First-principles data

formula, space group, case, functional, remark, result
a free-standing (-111) film of 5 cation layers cut from monoclinic (P21/c) ZrO2, -, with 4 × (O replaced by NH) on each face per 44 Å² cell, r2SCAN+rVV10, not checked against measurements, mean d(N–cation) of interior N with 4 cation neighbours 2.15 Å; film-interior average Bader charge of nitrogen bonded to 4 cations -1.68 e
GaSb, F-43m, "Sb PKA, bonded to 4 Ga, 144-atom cell at 0 K, kicked about 3° off [100], 52° from pointing at a bonded neighbour, on a line that passes 2.0 Å from the Ga atom 4.7 Å ahead, one trajectory after a recoil of 13.1 eV", r2SCAN molecular dynamics, -, displacement of the primary knock-on atom from its lattice site at 76.92 fs 2.68 Å; displacement of the primary knock-on atom from its lattice site at 119.6 fs 3.54 Å; displacement of the primary knock-on atom from its lattice site at 172.1 fs 3.93 Å; displacement of the primary knock-on atom from its lattice site at 254.6 fs 4.12 Å; displacement of the primary knock-on atom from its lattice site at 382.1 fs 3.92 Å; displacement of the primary knock-on atom from its lattice site at 574.06 fs 1.78 Å
α-cristobalite SiO2(101) with a single-silanol density of 4.9 nm⁻², -, "reaction O-WCl5* + NH3 → O-WCl4(NH2)* + HCl (co-reactant's ligand exchange; following O-H* + WCl6 → O-WCl5* + HCl; the grafted W is bonded to one O of the surface), 1.63 nm² cell", transition-state theory on r2SCAN+rVV10, this method missed its lab check on barriers, log10 of the reaction rate per free site (s⁻¹) from the gas phase at 1 Torr and 100 °C -3.7; log10 of the reaction rate per free site (s⁻¹) from the gas phase at 1 Torr and 200 °C -2.4; log10 of the reaction rate per free site (s⁻¹) from the gas phase at 1 Torr and 300 °C -1.4; log10 of the reaction rate per free site (s⁻¹) from the gas phase at 1 Torr and 400 °C -0.8; common logarithm of the rate coefficient in s⁻¹ for reaction from the adsorbed state at T = 100 °C -2.6; common logarithm of the rate coefficient in s⁻¹ for reaction from the adsorbed state at T = 200 °C 0.5
CZr, Fm-3m, "vacancy-mediated migration of iridium, on Zr's site, paired with a vacancy of Zr", r²SCAN, not checked against measurements, "vacancy–solute binding energy, positive for attraction 2.03 eV"
surface reaction Ti(CH3)Cl3* + SiCl3* → Ti(CH3)Cl2* + SiCl4* on the Si-terminated C49-TiSi2(021) surface (axes a < c < b), -, -, harmonic transition-state theory on r2SCAN+rVV10//rev-vdW-DF2, "the same calculation in rev-vdW-DF2 missed its lab check on barriers; the surface itself rearranges; the path may rise further; only an estimate, as no saddle converged; further bonds break past the saddle", "300 °C reverse rate constant per site at unit coverages, log10(k/s⁻¹) 9.7"
beta-Ga2O3, -, "cobalt substituting for gallium (CoGa), on the Ga site with 6 O neighbours at a mean 2.00 Å, net spin 0 μB at charge 0 and 1 μB at charge -1, in a metastable form at charge -1", r²SCAN, "the spin is unsure; a lower electronic state was found; a real capture probably passes through an excited state; the host also self-traps holes; such barriers missed their lab check, and real ones can be far lower", classical barrier for hole capture at charge state -1 (configuration-coordinate diagram) 0.65 eV
zinc-blende InP, F-43m, "phosphorus self-interstitial (P_i), net spin 1 μB at charge 0 and 0 μB at charge -1", r²SCAN, one charge would lose its carrier to a band, ΔQ (0/-1) 7.75 amu^½ Å; largest atomic displacement between the 0 and -1 charge states 0.37 Å
the gas-phase abstraction Co(acac)2 + NH2 → Co(CH3C(O)CHC(CH2)O)(acac) + NH3, -, acac: acetylacetonate, transition-state theory with Eckart tunneling on r2SCAN-D4//ωB97X-D3(BJ), not checked against measurements, log10 of the high-pressure-limit rate constant (cm³ molecule⁻¹ s⁻¹) at 100 °C -13.2; log10 of the high-pressure-limit rate constant (cm³ molecule⁻¹ s⁻¹) at 200 °C -13.1; log10 of the high-pressure-limit rate constant (cm³ molecule⁻¹ s⁻¹) at 300 °C -13.1; log10 of the high-pressure-limit rate constant (cm³ molecule⁻¹ s⁻¹) at 400 °C -13.0
NH2NH on C6H6/Mo(321) at a precoverage of 1.2 C6H6/nm², -, 1.67 nm² cell, rev-vdW-DF2, -, "d(N_ads–Mo_surf), shortest 2.15 Å; maximum N-H bond length within the adsorbate 1.03 Å; N–N bond length in the adsorbate 1.44 Å"
atomic Cl adsorbed on Si-terminated PtSi(011) (axes b < a < c) precovered with 3.8 CH2CHCH2 per nm², -, 1.58 nm² cell, rev-vdW-DF2, this method missed its lab check on clean surfaces, E_ads (negative if bound) -3.59 eV; weakening of adsorption relative to the clean surface (positive if weaker) 0.23 eV
gaseous Zn(CH2SiMe3)Cl, -, name: chloro(trimethylsilylmethyl)zinc, G0W0@ωB97X-D3(BJ)//ωB97X-D3(BJ), not checked against measurements, "IE of occupied level 14, numbered from the top with degenerate levels merged 21.5 eV; IE of occupied level 15, numbered from the top with degenerate levels merged 22.2 eV; IE of occupied level 16, numbered from the top with degenerate levels merged 23.2 eV; IE of occupied level 17, numbered from the top with degenerate levels merged 24.1 eV"
Al3Os2, I4/mmm, "freestanding 1.27 nm thick membrane with (101) surface orientation, made, 21 atomic layers, both faces Al-terminated and cut 0.59 Å above the next Al layer", r²SCAN, "magnetic here, unlike the bulk, perhaps spuriously; functionals differ widely on its moments", "largest atomic moment, m_max 0.37 μB; lowest site magnetic moment (largest moment taken as positive) 0.00 μB; Σμ_i over all atoms in the 21-atom cell 0.86 μB"